Calculated properties

With r2SCAN+rVV10, we obtain for ZrSnTe10 (space group Amm2) (at 2 GPa) a maximum distance from Te to its first-shell neighbors of 4.045 Å and a ΔV/V_0 of -8.648 %.

With HSE06, we obtain for LuIn3C3 (space group P63/mmc) a cell volume per atom of 15.9 Å³ per atom.

Calculations on La3CuZrS7 (space group P63) ((10-10) biaxial strain, ε = +1.2%) with HSE06 yield a calculated min. direct gap of 2.888 eV, a harmonic mean of the directional hole effective masses of 1.276 m_e, an E_strain of 1.529 meV atom⁻¹ and a mean biaxial stress (tension positive) of 0.781 GPa.

With LDA, we obtain for silver aluminium sulfide (AgAlS2) (space group P42/m) (remark: doubtful: it includes the strain energy of another functional's geometry) a ΔE_f of -0.65 eV per atom.

With PBEsol, we obtain for MnPd5Sb (space group P4/mmm) a ΔE_f of -0.31 eV per atom.

Calculations on MgZrCuRh (space group P-42m) with PBEsol yield a bulk modulus K of 124 GPa.

With PBEsol+D3, we obtain for K5AgO2Se (space group P4/mmm) (-2% strain applied along the [001] axis) an electron band mass of 0.47 m_e.

Calculations on Pb2CrReO6 (space group Fm-3m) with vdW-DF2 (remark: doubtful) yield a net spin moment of 0.10 μB per atom.

With r2SCAN, we obtain for Sn3Ge2 (space group Imm2) a N(E) within ~0.2 eV of E_F of 0.057 states/eV per atom.

With PBEsol, we obtain for Pd5Zn3 (space group Cmmm) ((010) biaxial strain, ε = +3%) a N(E) within ~0.2 eV of E_F of 0.401 states/eV per atom, an E_strain of 14.40 meV atom⁻¹ and a mean biaxial stress (tension positive) of 5.175 GPa.

With vdW-DF-cx, we obtain for lead-tin yellow type I (Pb2SnO4) (space group I4/mmm) (external pressure of 3 GPa) a cell volume per atom of 15.2 Å³ per atom.

With rVV10, we obtain for C6N6Te3 (space group P21/m) (at the lattice parameters of C6N6Se3) a harmonic mean of the directional hole effective masses of 0.604 m_e.